{"compound": "reaction Ru(CH2CHCH2)2(cod)* → Ru(cyclo[CCH2CH2CHCHCH2CH2CH])(CH2CHCH2)2* + H* on Ru(0001) precovered with 7.5 O per nm²", "system": "1.59 nm² cell, cod: 1,5-cyclooctadiene", "method": "RPBE//rev-vdW-DF2", "remark": "the barrier may be too high, as the path starts above the reactants' lowest state", "energy of the transition state less that on the clean surface, both relative to the gas [eV]": 0.58}